Simulation summary

Sc4Te5S in C2/m by r2SCAN+rVV10 (remark: without scattering by electrons; metallic, and in good metals electrons carry most of the heat; the lattice part leaves out scattering by electrons, so may be too high) -> phononic thermal conductivity κph parallel to the crystallographic a axis at 300 K from the BTE at the r2SCAN level 2.16 W/(m·K), r2SCAN lattice thermal conductivity κL in the b direction at 300 K from the phonon Boltzmann equation 3.60 W/(m·K), c-axis phonon thermal conductivity κph at T = 300 K (Boltzmann transport equation, r²SCAN meta-GGA) 1.67 W/(m·K), average LTC at 300 K excluding isotope scattering, from r2SCAN Boltzmann transport calculations 2.51 W/(m·K), κL along the highest-κ direction at 300 K (r2SCAN, BTE) 3.60 W/(m·K)
LaSnSbO6 in P312 by r²SCAN -> phononic thermal conductivity κph parallel to the crystallographic a axis at 300 K from the BTE at the r2SCAN level 9.41 W/(m·K), r2SCAN lattice thermal conductivity κL in the b direction at 300 K from the phonon Boltzmann equation 9.41 W/(m·K), c-axis phonon thermal conductivity κph at T = 300 K (Boltzmann transport equation, r²SCAN meta-GGA) 6.38 W/(m·K), mean free path above which phonons carry half of the heat at 300 K (Boltzmann transport, r²SCAN) 31.6 nm, average LTC at 300 K excluding isotope scattering, from r2SCAN Boltzmann transport calculations 8.46 W/(m·K), four-phonon scattering fraction for heat-carrying modes at 300 K from the Boltzmann transport equation with r2SCAN 3.9 %